Simulation summary

Task: estimate the PET-OMat-S (machine-learned potential) result for In3AuSn (Cm) (remark: doubtful).
Answer: isotropic shear modulus μ (Hill approximation) 6.33 GPa, polycrystalline Young's modulus (Hill) 17.96 GPa, Poisson's ratio (Voigt–Reuss–Hill average) 0.418, longitudinal sound velocity v_l (polycrystalline) 2.325 km s⁻¹, polycrystalline shear wave velocity 0.873 km s⁻¹ and Debye characteristic temperature from elastic data 99.08 K

Task: estimate the PET-OMat-S (machine-learned potential) result for Ti2IrRuSi4 (Pm).
Answer: isotropic shear modulus μ (Hill approximation) 50.36 GPa and polycrystalline Young's modulus (Hill) 137.6 GPa

Q: What does PET-OMat-S (machine-learned potential) give for IrCoNiAl (F-43m)?
A: The isotropic shear modulus μ (Hill approximation) is 54.20 GPa, the polycrystalline Young's modulus (Hill) is 149.1 GPa, the second-order elastic constant C11 is 213.6 GPa, the second-order elastic constant C12 is 193.3 GPa, the second-order elastic constant C44 is 135.8 GPa and the Poisson's ratio (Voigt–Reuss–Hill average) is 0.376.

Q: What does SevenNet-l3i5 (machine-learned potential) give for Zr2TiSiO8 (I-4m2)?
A: The isotropic shear modulus μ (Hill approximation) is 65.35 GPa, the polycrystalline Young's modulus (Hill) is 176.3 GPa, the second-order elastic constant C11 is 327.8 GPa, the second-order elastic constant C12 is 88.55 GPa, the second-order elastic constant C13 is 137.6 GPa and the second-order elastic constant C33 is 390.8 GPa.

Task: estimate the PET-OMat-S (machine-learned potential) result for FeMn2Pt (Pmmm) (remark: not the ground state).
Answer: isotropic shear modulus μ (Hill approximation) 131.1 GPa, polycrystalline Young's modulus (Hill) 312.5 GPa, Poisson's ratio (Voigt–Reuss–Hill average) 0.192, longitudinal sound velocity v_l (polycrystalline) 5.229 km s⁻¹, polycrystalline shear wave velocity 3.230 km s⁻¹ and Debye characteristic temperature from elastic data 464.4 K

Q: What does SevenNet-l3i5 (machine-learned potential) give for Ba2BiPbS6 (C2/m)?
A: The isotropic shear modulus μ (Hill approximation) is 8.25 GPa, the polycrystalline Young's modulus (Hill) is 23.41 GPa, the Poisson's ratio (Voigt–Reuss–Hill average) is 0.418, the longitudinal sound velocity v_l (polycrystalline) is 3.348 km s⁻¹, the polycrystalline shear wave velocity is 1.255 km s⁻¹ and the Debye characteristic temperature from elastic data is 139.7 K.

Q: What does MACE-MPA-0 (machine-learned potential) give for Co3NiCu2 (Cm)?
A: The isotropic shear modulus μ (Hill approximation) is 85.63 GPa, the polycrystalline Young's modulus (Hill) is 221.5 GPa, the Poisson's ratio (Voigt–Reuss–Hill average) is 0.293, the longitudinal sound velocity v_l (polycrystalline) is 5.741 km s⁻¹, the polycrystalline shear wave velocity is 3.104 km s⁻¹ and the Debye characteristic temperature from elastic data is 459.8 K.

Q: What does PET-OMat-S (machine-learned potential) give for Sn2Ge2SeTe3 (Cm)?
A: The isotropic shear modulus μ (Hill approximation) is 16.76 GPa and the polycrystalline Young's modulus (Hill) is 42.06 GPa.

Task: estimate the PBE result for K2Mg2PSb (P3m1).
Answer: isotropic shear modulus μ (Hill approximation) 8.18 GPa, polycrystalline Young's modulus (Hill) 21.74 GPa, second-order elastic constant C11 54.95 GPa, second-order elastic constant C12 22.34 GPa, second-order elastic constant C13 3.98 GPa and second-order elastic constant C33 33.14 GPa

Q: What does MACE-MPA-0 (machine-learned potential) give for Mg2HfGeO6 (R3)?
A: The isotropic shear modulus μ (Hill approximation) is 79.07 GPa, the polycrystalline Young's modulus (Hill) is 200.3 GPa, the second-order elastic constant C11 is 287.7 GPa, the second-order elastic constant C12 is 111.5 GPa, the second-order elastic constant C13 is 70.86 GPa and the second-order elastic constant C33 is 223.6 GPa.

Q: What does rigid-ion Morse (force field) give for CoNi5O6 (P-3m1)?
A: The isotropic shear modulus μ (Hill approximation) is 112.0 GPa, the polycrystalline Young's modulus (Hill) is 280.2 GPa, the second-order elastic constant C11 is 338.9 GPa, the second-order elastic constant C12 is 113.0 GPa, the second-order elastic constant C13 is 110.5 GPa and the second-order elastic constant C33 is 340.3 GPa.

Q: What does PET-OMat-S (machine-learned potential) give for AgCu3Al (R3m)?
A: The isotropic shear modulus μ (Hill approximation) is 35.42 GPa, the polycrystalline Young's modulus (Hill) is 96.55 GPa, the second-order elastic constant C11 is 170.8 GPa, the second-order elastic constant C12 is 97.88 GPa, the second-order elastic constant C13 is 80.49 GPa and the second-order elastic constant C33 is 198.3 GPa.

Q: What does MACE-MPA-0 (machine-learned potential) give for RuCu (P4/mmm)?
A: The isotropic shear modulus μ (Hill approximation) is 60.40 GPa, the polycrystalline Young's modulus (Hill) is 164.9 GPa, the second-order elastic constant C11 is 285.9 GPa, the second-order elastic constant C12 is 207.3 GPa, the second-order elastic constant C13 is 163.8 GPa and the second-order elastic constant C33 is 228.3 GPa.

Task: estimate the PBEsol result for CaPb2PSb (P3m1).
Answer: isotropic shear modulus μ (Hill approximation) 15.36 GPa, polycrystalline Young's modulus (Hill) 39.84 GPa, second-order elastic constant C11 63.21 GPa, second-order elastic constant C12 26.22 GPa, second-order elastic constant C13 18.65 GPa and second-order elastic constant C33 46.23 GPa

Q: What does MEAM (force field) give for CoCu (P63/mmc)?
A: The isotropic shear modulus μ (Hill approximation) is 67.87 GPa, the polycrystalline Young's modulus (Hill) is 182.6 GPa, the second-order elastic constant C11 is 301.9 GPa, the second-order elastic constant C12 is 148.5 GPa, the second-order elastic constant C13 is 145.9 GPa and the second-order elastic constant C33 is 288.2 GPa.

Task: estimate the MACE-MPA-0 (machine-learned potential) result for Na2SrSnO4 (P-6m2).
Answer: isotropic shear modulus μ (Hill approximation) 16.89 GPa, polycrystalline Young's modulus (Hill) 46.42 GPa, second-order elastic constant C11 78.87 GPa, second-order elastic constant C12 74.06 GPa, second-order elastic constant C13 26.97 GPa and second-order elastic constant C33 141.7 GPa

Q: What does PBE give for Cs2AgGaF6 (Fm-3m)?
A: The isotropic shear modulus μ (Hill approximation) is 9.85 GPa, the polycrystalline Young's modulus (Hill) is 27.36 GPa, the second-order elastic constant C11 is 47.42 GPa, the second-order elastic constant C12 is 37.72 GPa and the second-order elastic constant C44 is 15.78 GPa.

Q: What does MACE-MPA-0 (machine-learned potential) give for Sc2TaNbO8 (P2)?
A: The isotropic shear modulus μ (Hill approximation) is 65.41 GPa and the polycrystalline Young's modulus (Hill) is 173.0 GPa.

Task: estimate the PET-OMAD-S (machine-learned potential) result for Li2AgIn (Fm-3m).
Answer: isotropic shear modulus μ (Hill approximation) 18.25 GPa, polycrystalline Young's modulus (Hill) 47.79 GPa, second-order elastic constant C11 47.74 GPa, second-order elastic constant C12 38.69 GPa, second-order elastic constant C44 41.63 GPa and Poisson's ratio (Voigt–Reuss–Hill average) 0.309

Q: What does PET-OMat-S (machine-learned potential) give for RuNi5Cu2Al8 (Cmmm)?
A: The isotropic shear modulus μ (Hill approximation) is 65.23 GPa, the polycrystalline Young's modulus (Hill) is 171.4 GPa, the Poisson's ratio (Voigt–Reuss–Hill average) is 0.314, the longitudinal sound velocity v_l (polycrystalline) is 6.267 km s⁻¹, the polycrystalline shear wave velocity is 3.264 km s⁻¹ and the Debye characteristic temperature from elastic data is 468.5 K.

Task: estimate the PET-OMAD-S (machine-learned potential) result for In4GaSc3N8 (P3m1).
Answer: isotropic shear modulus μ (Hill approximation) 50.60 GPa, polycrystalline Young's modulus (Hill) 135.6 GPa, second-order elastic constant C11 219.9 GPa, second-order elastic constant C12 115.7 GPa, second-order elastic constant C13 101.0 GPa and second-order elastic constant C33 199.9 GPa

Task: estimate the PBE+D3(BJ) result for magnesium dibromide (R-3m).
Answer: isotropic shear modulus μ (Hill approximation) 11.28 GPa, polycrystalline Young's modulus (Hill) 28.59 GPa, second-order elastic constant C11 60.98 GPa, second-order elastic constant C12 16.42 GPa and second-order elastic constant C13 7.02 GPa

Task: estimate the MACE-MPA-0 (machine-learned potential) result for RuNiGe4 (R-3m).
Answer: isotropic shear modulus μ (Hill approximation) 26.34 GPa, polycrystalline Young's modulus (Hill) 73.72 GPa, second-order elastic constant C11 150.3 GPa, second-order elastic constant C12 101.9 GPa, second-order elastic constant C13 105.5 GPa and second-order elastic constant C33 180.2 GPa

Q: What does GFN1-xTB (tight binding) give for alpha-germanium (at 8 GPa)?
A: The isotropic shear modulus μ (Hill approximation) is 32.54 GPa, the polycrystalline Young's modulus (Hill) is 88.81 GPa, the second-order elastic constant C11 is 140.5 GPa, the second-order elastic constant C12 is 93.74 GPa and the second-order elastic constant C44 is 40.59 GPa.
In experiments on Ge (Fd-3m) at ambient pressure, the shear modulus is 52 GPa (300 K, sqrt(C44(C11-C12)/2) from single-crystal constants), the Young's modulus is 132 GPa and the C44 is 66.66 GPa (single crystal, 298 K). In experiments on Ge (cubic, Fd-3m) at ambient pressure, the C11 is 128.9 GPa (single crystal). In experiments on Ge (diamond, Fd-3m) at ambient pressure, the C12 is 48.3 GPa (300 K).